Calculated properties

[PBE0-D3(BJ)] gaseous [Y(NEtMe)3]2: shortest centre–ligand Y–N bond length = 2.146 Å, d_max(Y-N), center to ligand = 2.398 Å, IAO net atomic charge on the central yttrium atom = 1.21 e, net atomic charge of the central yttrium atom by Bader partitioning = 2.09 e, separation of the two central atoms = 3.519 Å